compound, symmetry, system, lab value, theory, remark, formation energy from the elements [eV atom⁻¹]
KLaSi4, Pmmm, -, -, RPBE+D3, doubtful: it includes the strain energy of another functional's geometry, -0.19
Nd3Mn9Sn3Ge2, Amm2, -, -, GGA-PBE, -, -0.01
WTaC, "P3m1, #156", -, -, PET-OMAD-S (machine-learned potential), -, -0.37
InSc3YN5, "Imm2, #44", -, -, MACE-MPA-0 (machine-learned potential), -, -1.43
α-LiBO2, -, -, formation enthalpy = -1019.2 kJ/mol (298.15 K), r²SCAN, -, -2.59
SnSi4CGe4, "Cm, #8", -, -, DFT-LDA, doubtful: it includes the strain energy of another functional's geometry, 0.22
ordered W0.2Mo0.8S2, "Cm, #8", -, -, PET-OMat-S+D3(BJ) (machine-learned potential), -, -1.00
Hf4NbN5, I4/mmm, -, -, GGA-PBEsol, -, -1.81
L12 PtNi3, -, -, -, GGA-PBE, doubtful: it includes the strain energy of another functional's geometry, -0.05
Fe2BiScO6, "R3, #146", -, -, PBE+U, -, -2.22
InCoRbF6, "Imma, #74", -, -, PBE+U, -, -2.75
Ni3IrSi4, "Pm, #6", -, -, r²SCAN, doubtful: it includes the strain energy of another functional's geometry, -0.54
Sn3Ge3N8, R3, -, -, revPBE+D3(BJ), -, 0.15
ordered Hf0.5Zr0.5O2, "Pmmn, #59", -, -, GGA-PBEsol, doubtful: it includes the strain energy of another functional's geometry, -3.58
Mn2Cd4Se3Te3, "Pm, #6", -, -, GGA-PBE, -, -0.42
ScN, "Fm-3m, #225", -, "formation enthalpy = -284.5 kJ/mol (single crystal, 298 K)", DFT-LDA, -, -2.32
InTaS2Se2, -, sheet, -, GGA-PBE, -, -0.63
Sr2BiNbO6, I4/m, -, -, revTPSS, -, -2.41
ZnMg5S6, "P4/mmm, #123", -, -, PBE+D3, -, -1.52
NbKSe3, "R3m, #160", -, -, GGA-PBE, -, -0.80
RuMo, "R-3m, #166", -, -, PET-MAD-S 1.6 (machine-learned potential), -, 0.16
PbMg7Se6Te2, "Amm2, #38", -, -, PET-OMat-S (machine-learned potential), -, -1.03
FeNaK3Cl6, "R-3m, #166", -, -, PET-OMat-S (machine-learned potential), -, -1.71
Pt2Ni2SiGe3, Pm, -, -, GGA-PBEsol, -, -0.49